An O atom (neighbours Ga at 1.81 Å (which has 4 O), Ga at 1.89 Å (6 O), In at 2.22 Å (6 O); 2.7 Å from the defect) at interstitial H (charge -1; as H on metal; nearest metals Zn at 1.6 Å, Ga at 2.0 Å, Zn at 2.2 Å, Zn at 2.8 Å and Ga at 2.9 Å) in amorphous InGaZnO4 (cooled at 3 K/ps) was studied in HSE06 on r2SCAN geometries (remark: such values missed their lab check; a learned potential made the glass; usually not the lowest form at this charge), where its quadrupole coupling C_Q of ¹⁷O equals 5.83 MHz and its field-gradient asymmetry η equals 0.86.
Within HSE06 on r2SCAN geometries, an O atom (bonded to 1 In, 1 Ga and 1 Zn; 2.93 Å from the defect) at interstitial H (charge -1; as a hydroxyl; nearest metals Zn at 2.1 Å, Zn at 2.3 Å, Ga at 2.3 Å, In at 2.7 Å and In at 3.0 Å) in amorphous In-Ga-Zn oxide (In:Ga:Zn = 2:1:1) (remark: such values missed their lab check; a learned potential made the glass; it may ionize in a larger cell; metals trap two of the electrons, and in HSE06 such forms are almost never as stable as charge +1) is found to have a quadrupole coupling C_Q of ¹⁷O of 5.34 MHz.
Within LAK on r2SCAN geometries, an O atom (bonded to 3 In and 1 Ga; 2.87 Å from the defect) at an O vacancy (charge +2; the missing O was bonded to 4 In; nearest metals In at 2.4 Å, Ga at 2.4 Å, In at 2.6 Å, In at 2.7 Å and In at 2.7 Å) in amorphous InGaZnO_x (In/Ga/Zn molar ratio 3/1/1) (remark: such values missed their lab check; a learned potential made the glass; the structure isn't a minimum in HSE06) is found to have a quadrupole coupling C_Q of ¹⁷O of -1.74 MHz.
An O atom (bonded to 2 Ga and 1 Zn; 3.23 Å from the defect) at an O vacancy (charge +2; the missing O was bonded to 1 Ga and 3 Zn; nearest metals Zn at 2.2 Å, Zn at 2.4 Å, Ga at 2.4 Å, Zn at 2.6 Å and Ga at 3.1 Å) in amorphous In-Ga-Zn oxide (In:Ga:Zn = 1:1:4) was studied in LAK on r2SCAN geometries (remark: such values missed their lab check; a learned potential made the glass), where its quadrupole coupling C_Q of ¹⁷O equals 3.78 MHz.
Within r2SCAN with semicore states, an O atom (bonded to 3 In and 1 Zn at 2.00 to 2.22 Å) in amorphous InGaZnO_x (In/Ga/Zn molar ratio 4/1/1) (quenched, defect-free, sample ID 3) (remark: such values missed their lab check; a learned potential made the glass) is found to have a quadrupole coupling C_Q of ¹⁷O of -1.67 MHz.
An O atom (bonded to 1 In and 3 Zn; 3.87 Å from the defect) at interstitial H (charge +1; as a hydroxyl; nearest metals Zn at 2.4 Å, Zn at 2.5 Å, Zn at 2.5 Å, Zn at 2.6 Å and Zn at 2.7 Å) in amorphous In-Zn oxide (In:Zn = 1:5) was studied in r²SCAN (remark: such values missed their lab check; a learned potential made the glass; includes a lasting rearrangement of the glass), where its quadrupole coupling C_Q of ¹⁷O equals -1.61 MHz and its field-gradient asymmetry η equals 0.25.
An O atom (neighbours In at 2.04 Å (which has 5 O), In at 2.07 Å (5 O), In at 2.16 Å (5 O); 2.89 Å from the defect) at an O vacancy (charge 0; the missing O was bonded to 4 In; nearest metals In at 1.6 Å, In at 2.1 Å, In at 2.1 Å and In at 2.7 Å) in amorphous In2O3 was studied in r²SCAN (remark: such values missed their lab check; a learned potential made the glass; it may ionize in a larger cell), where its quadrupole coupling C_Q of ¹⁷O equals 4.22 MHz and its field-gradient asymmetry η equals 0.17.
An O atom (bonded to 1 In, 1 Ga and 1 Zn; to 1 In, 1 Ga and 2 Zn without the defect; 1.76 Å from the defect) at an O vacancy (charge +2; the missing O was bonded to 2 In, 1 Ga and 1 Zn; nearest metals In at 2.2 Å, Ga at 2.3 Å, In at 2.3 Å, Zn at 2.9 Å and Zn at 3.4 Å) in amorphous In-Ga-Zn oxide (In:Ga:Zn = 2:1:3) was studied in r²SCAN (remark: such values missed their lab check; a learned potential made the glass; includes a lasting rearrangement of the glass), where its quadrupole coupling C_Q of ¹⁷O equals 3.94 MHz and its field-gradient asymmetry η equals 0.38.
An O atom (bonded to 2 In and 1 Ga; 3.53 Å from the defect) at interstitial H (charge -1; as a hydroxyl; nearest metals Zn at 2.5 Å, In at 2.6 Å, In at 2.6 Å, In at 3.0 Å and In at 3.3 Å) in amorphous InGaZnO_x (In/Ga/Zn molar ratio 10/1/1) was studied in LAK on r2SCAN geometries (remark: such values missed their lab check; a learned potential made the glass; it may ionize in a larger cell; metals trap two of the electrons, and in HSE06 such forms are almost never as stable as charge +1), where its quadrupole coupling C_Q of ¹⁷O equals 4.27 MHz.
Within r2SCAN with semicore states, an O atom (bonded to 2 In and 2 Zn at 1.95 to 2.24 Å) in amorphous InGaZnO_x (In/Ga/Zn molar ratio 5/1/6) (quenched, defect-free, sample ID 3) (remark: such values missed their lab check; a learned potential made the glass) is found to have a quadrupole coupling C_Q of ¹⁷O of -1.07 MHz.
Within r²SCAN, an O atom (bonded to 1 In and 2 Ga; 2.69 Å from the defect) at an O vacancy holding one H (charge +1; as H on metal; the missing O was bonded to 3 In; nearest metals In at 2.0 Å, In at 2.1 Å, In at 2.5 Å, Ga at 3.2 Å and In at 3.5 Å) in non-crystalline In-Ga oxide of metal composition In:Ga = 1:1 (remark: such values missed their lab check; a learned potential made the glass) is found to have a quadrupole coupling C_Q of ¹⁷O of 6.44 MHz and a field-gradient asymmetry η of 0.34.
Within HSE06 on r2SCAN geometries, an O atom (bonded to 3 In and 1 Zn; 3.88 Å from the defect) at interstitial H (charge -1; as H on metal; nearest metals In at 1.8 Å, Zn at 2.2 Å, Zn at 2.9 Å, Zn at 2.9 Å and Ga at 3.1 Å) in amorphous InGaZnO_x (In/Ga/Zn molar ratio 1/3/2) (remark: such values missed their lab check; a learned potential made the glass; usually not the lowest form at this charge; includes a lasting rearrangement of the glass) is found to have a quadrupole coupling C_Q of ¹⁷O of -2.41 MHz.
An O atom (bonded to 1 In and 2 Zn; 2.67 Å from the defect) at an O vacancy holding two H (charge +2; as one H on metal and a hydroxyl; the missing O was bonded to 2 In and 2 Zn; nearest metals In at 2.0 Å, Zn at 2.5 Å, In at 2.8 Å, Zn at 3.1 Å and Zn at 3.5 Å) in amorphous InGaZnO_x (In/Ga/Zn molar ratio 1/1/2) was studied in r²SCAN (remark: such values missed their lab check; a learned potential made the glass), where its quadrupole coupling C_Q of ¹⁷O equals 5.01 MHz and its field-gradient asymmetry η equals 0.21.
An O atom (bonded to 3 In and 1 Ga; 3.06 Å from the defect) at interstitial H (charge -1; as a hydroxyl; nearest metals Zn at 2.4 Å, In at 2.7 Å, In at 2.8 Å, Ga at 2.9 Å and In at 3.1 Å) in amorphous In-Ga-Zn oxide (In:Ga:Zn = 2:2:1) was studied in r²SCAN (remark: such values missed their lab check; a learned potential made the glass; metals trap two of the electrons, and in HSE06 such forms are almost never as stable as charge +1), where its quadrupole coupling C_Q of ¹⁷O equals -3.17 MHz and its field-gradient asymmetry η equals 0.63.
Within LAK on r2SCAN geometries, an O atom (bonded to 1 Ga and 2 Zn; 2.84 Å from the defect) at an O vacancy holding one H (charge +1; as H on metal; the missing O was bonded to 2 Ga and 1 Zn; nearest metals Ga at 1.8 Å, Zn at 1.9 Å, Zn at 2.5 Å, Ga at 3.2 Å and Zn at 3.6 Å) in amorphous Ga-Zn oxide (Ga:Zn = 1:2) (remark: such values missed their lab check; a learned potential made the glass; includes a lasting rearrangement of the glass) is found to have a quadrupole coupling C_Q of ¹⁷O of 5.06 MHz.
Within r²SCAN, an O atom (bonded to 1 In, 1 Ga and 1 Zn at 1.84 to 2.25 Å) in amorphous InGaZnO_x (In/Ga/Zn molar ratio 3/1/2) (quenched, defect-free, sample ID 5) (remark: such values missed their lab check; a learned potential made the glass; the sign means little, as η is near 1) is found to have a quadrupole coupling C_Q of ¹⁷O of -3.48 MHz and a field-gradient asymmetry η of 0.97.